{"formula": "AuF3", "sg": "R-3c", "xc": "r²SCAN", "energy of formation [eV per atom]": -1.0, "experiment": "AuF3 (P6122): formation enthalpy = -363.6 kJ/mol, or -0.9421 eV/atom (single crystal, 298 K)"}
{"formula": "NbGa3Ra3Si2O14", "sg": "P321", "xc": "r²SCAN", "energy of formation [eV per atom]": -2.8}